{"formula": "substoichiometric polar Pca2_1 Hf0.5Zr0.5O2 with uncompensated oxygen vacancies occupying 1.56% of the O sublattice", "case": "(111) epitaxial film, biaxial strain of 0%, alloy modelled by one Hf16Zr16O63 SQS, spatially uniform switching via a tetragonal structure", "xc": "r2SCAN+rVV10", "remark": "this method missed its lab check; real films switch at far lower fields", "Ec,int from the path's maximum slope, forward direction [MV/cm]": 14.7, "theoretical intrinsic coercivity from the steepest slope of the polarization-reversal path, backward [MV/cm]": 14.5}
{"formula": "polar orthorhombic (Pca21) HfO2 with Y on 6.25% of the cation sites and compensating vacancies on 1.56% of the O sites", "case": "(111) film at +2% biaxial strain, one quasi-random Hf30Y2O63 cell, uniform polarization reversal with the polar and spacer layers swapping roles", "xc": "DFT-r2SCAN", "remark": "the same calculation in r2SCAN+rVV10 missed its lab check; another path to the same state is lower; real films switch at far lower fields", "Ec,int from the path's maximum slope, forward direction [MV/cm]": 11.9, "theoretical intrinsic coercivity from the steepest slope of the polarization-reversal path, backward [MV/cm]": 10.5}
{"formula": "gadolinium-doped HfO2 in the polar Pca2_1 phase, Gd on 6.25% of cation sites with compensating V_O on 1.56% of O sites", "case": "(111) epitaxial film, biaxial strain of +3%, alloy modelled by one Hf30Gd2O63 SQS, spatially uniform switching via a tetragonal structure", "xc": "DFT (LDA)", "remark": "the same calculation in r2SCAN+rVV10 missed its lab check; the tetragonal structure is no minimum here, so the path may pass by others; real films switch at far lower fields", "Ec,int from the path's maximum slope, forward direction [MV/cm]": 17.0, "theoretical intrinsic coercivity from the steepest slope of the polarization-reversal path, backward [MV/cm]": 5.6}
{"formula": "polar orthorhombic (Pca21) ZrO2 with N on 3.12% of the anion sites and compensating vacancies on 1.56% of the O sites", "case": "(111) film at -2% biaxial strain, Zr32O61N2 cell, uniform polarization reversal through the tetragonal structure", "xc": "r2SCAN+rVV10", "remark": "this method missed its lab check; real films switch at far lower fields", "Ec,int from the path's maximum slope, forward direction [MV/cm]": 7.3, "theoretical intrinsic coercivity from the steepest slope of the polarization-reversal path, backward [MV/cm]": 6.3}